According to r²SCAN+rVV10, Bi2Sb2Te3 in R-3m has a net magnetic moment of 0.00 μB/atom. According to r²SCAN, V4PtAu5N2 in P-6m2 has a formation energy of -0.58 eV/atom. According to r²SCAN, ScTaN2 in P6_3/mmc has a density of 9.83 g/cm³, an energy above competing phases of -77 meV/atom, a cohesive energy of 7.26 eV/atom and a states at Fermi level of 0.01 per eV per atom. According to r²SCAN, Hf3NH3 in R3m has a volume of 10.5 Å³/atom. At the Meep, on r²SCAN with the gap of HSE06 level, CdZn2TeBr4 in I-4m2 shows a wire-grid extinction ratio at 193 nm of 44.3 dB and a wire-grid transmittance at 193 nm of 28 %. At the G₀W₀@r²SCAN level, KMoSbO5 in P2_1/c shows a calculated least direct gap by G0W0, before the exciton of 5.53 eV. According to r²SCAN+rVV10, the (110) surface of NaBiSe2 in C2/c has an ionization energy of 4.85 eV. At the r²SCAN level, Zn4SnP4 in P-4m2 shows a net magnetic moment of 0.00 μB/atom.